| Crystal | Symmetry | System | Method | Remark | Result |
|---|---|---|---|---|---|
| Ge on Ti's site in amorphous TiN | - | mean over sites | RPBE on r2SCAN geometries | not checked against measurements; a learned potential made the glass; some hops differ from the host atom's; some hops don't start from their lowest state; sites were chosen for an easy hop of the host's atom | energy gained on bringing a Ti vacancy from far away to a neighbouring site 0.17 eV; relative activation energy for vacancy hopping vs Ti (barrier difference less binding) -0.62 eV |
| reaction Ru(EtCp)(dmpd)* → Ru(cyclo[C(CHCH3)CHCHCHCH])(dmpd)* + H* on Ru(0001) precovered with 1.3 (EtCp) per nm² | - | 1.59 nm² cell, dmpd: 2,4-dimethylpentadienyl | harmonic transition-state theory on RPBE//rev-vdW-DF2 | may be too fast, as any rise to the separated fragments isn't counted; the reactant is unbound in this method, so this means little | log10(k_f/s⁻¹) at 200 °C 6.2; log10(k_f/s⁻¹) at 300 °C 7.5; log10(k_f/s⁻¹) at 400 °C 8.3 |
| InGaZnO4 in the amorphous phase | - | O atom (bonded to 1 In, 1 Ga and 2 Zn; 3.37 Å from the defect) at an O vacancy (charge 0; the missing O was bonded to 1 In, 1 Ga and 1 Zn; nearest metals In at 1.4 Å, Ga at 1.6 Å, Zn at 2.3 Å, Zn at 2.8 Å and Zn at 3.0 Å) | r2SCAN | not checked against measurements; a learned potential made the glass; with the core hole its sign may differ | O 1s XPS binding energy shift (initial-state approximation) referenced to the mean of all O sites in the defect-free film 0.41 eV; initial-state O 1s core-level binding energy shift relative to the same atom in the defect-free structure 0.15 eV |
| tetragonal Hf2PdSb3 | P-4m2, #115 | r²SCAN geometry | LAK | - | ρλ along the a axis at constant λ 15.0 ×10⁻¹⁶ Ω m²; (ρ₀λ)_c, constant mean free path 59.4 ×10⁻¹⁶ Ω m²; product of bulk resistivity and electron mean free path ρ_0λ (constant λ, conductivity averaged over directions) 20.0 ×10⁻¹⁶ Ω m² |